Simulation summary

gaseous GeCp2⁻, doublet, rearranged, anion of: bis(cyclopentadienyl)germanium; ωB97X-D3(BJ); vibrational zero-point energy: 4.500 eV